First-principles data

According to HSEsol, Ba2SnTeS6 (Pmn21) (remark: doubtful: it includes the strain energy of another functional's geometry) has a mixing enthalpy with respect to Pnma BaTeS3 and Pnma BaSnS3 of 53.55 meV per atom.